Simulation summary

compound, system, theory, remark, result
amorphous Ga-Zn-O with Ga:Zn = 1:2, "O atom (neighbours Zn at 1.97 Å (which has 4 O), Zn at 1.97 Å (4 O), Zn at 1.98 Å (4 O), Zn at 2.25 Å (4 O); 2.31 Å from the defect) at an O vacancy (charge 0; the missing O was bonded to 4 Zn; nearest metals Zn at 1.7 Å, Zn at 1.8 Å, Zn at 2.0 Å, Zn at 3.1 Å and Zn at 3.3 Å)", LAK ΔSCF on r2SCAN geometries, not checked against measurements; a learned potential made the glass, core-level O 1s binding-energy shift (relative to its element's mean in the defect-free film) -0.76 eV
a 6-layer stack of WS2 in AbA CaC AbA BcB CaC AbA stacking, "sites lettered from the bottom, anions in capitals", DFT-LDA, not checked against measurements, lattice constant (fixed at the lone layer's) 3.131 Å; electrostatic potential step (vacuum above minus below) -236.3 mV; out-of-plane 2D polarization (positive upward) -2.092 pC/m